Computed values

amorphous Si3N4 with 4.3 NH2 and 4.3 NH per nm², reaction [C5H7O2]* + TiCl4 → Cl* + [C5H7O2]TiCl3 at a full inhibitor layer of acetylacetone (enol) (bound by Hacac + NH2* → C5H7O2* + NH3; 3.4 per nm²), less one molecule per cell,, 1.16 nm² cell, gas at 10 Pa by transition-state theory on r²SCAN+rVV10 (remark: not checked against measurements; its edge-sharing tetrahedra may be unusually reactive; one patch of a glass that a learned potential made; the slab has a lower form; with estimated vibrations) -> log10(ν / s⁻¹) of the reaction out of the adsorbed state at 250 °C 13.1, log10 of the rate constant from the adsorbed state in s⁻¹ at 250 °C -13.9
amorphous SiO2 with a methylated surface, used as a model of SiOCH, having 2.8 Si-CH3 and 1.4 OH per square nanometer, reaction O-H* + Hf(MeCp)2Me(OMe) → O-Hf(MeCp)2(OMe)* + CH4 (Hf(MeCp)2Me(OMe) = methoxo(methyl)bis(methylcyclopentadienyl)hafnium), 1.45 nm² supercell, gas pressure 10 Pa by transition-state theory on r²SCAN+rVV10 (remark: this method missed its lab check on sticking probabilities; one patch of a glass that a learned potential made; the slab may have a lower form; with estimated vibrations) -> log10(ν / s⁻¹) of the reaction out of the adsorbed state at 250 °C 13.6, log10 of the rate constant from the adsorbed state in s⁻¹ at 250 °C 6.4
clean W(110), reaction HfCp(NMe2)3 → Hf(C5H5)(NMe2)2* + NMe2* (HfCp(NMe2)3 = (cyclopentadienyl)tris(dimethylamido)hafnium) at a full inhibitor layer of trimethoxy(phenyl)silane (bound by SiPh(OMe)3 → SiC9H13O3* + ½ H2; 1.3 per nm²), 1.48 nm² supercell, gas pressure 10 Pa by transition-state theory on r²SCAN+rVV10 (remark: not checked against measurements; from a constrained structure, not a true saddle; with estimated vibrations) -> log10(ν / s⁻¹) of the reaction out of the adsorbed state at 250 °C 8.2, log10 of the rate constant from the adsorbed state in s⁻¹ at 250 °C -25.3
TiN (100), bare, reaction Hf(NEtMe)4 → Hf(NEtMe)3* + NEtMe* (Hf(NEtMe)4 = tetrakis(ethylmethylamido)hafnium), 1.16 nm² supercell, gas pressure 10 Pa by transition-state theory on r²SCAN+rVV10 (remark: this method missed its lab check on sticking probabilities; crowded by its periodic images; with estimated vibrations) -> log10(ν / s⁻¹) of the reaction out of the adsorbed state at 250 °C 13.0, log10 of the rate constant from the adsorbed state in s⁻¹ at 250 °C -0.3